DFT results

Within DFT-PBEsol, CaMg2H6 in P4/mmm ((110) in-plane biaxial strain of +2.4%) is found to have a lowest q = 0 optical phonon frequency ν_opt (minus sign if imaginary) of 120.7 cm-1, a mean high-frequency relative permittivity of 4.032 and a n_avg (long-wavelength limit, mean over directions) of 2.008.